Task: estimate the DFT-r2SCAN result for a C_i center in B4 zinc oxide (q = +1, 1 unpaired spin) (remark: rough, as an atom is too loosely held to be harmonic).
Answer: stretching force constant between C and O (the nearest O) 71.4 eV/Å² and stretching force constant between C and Zn (the 2 nearest Zn) 4.6 eV/Å²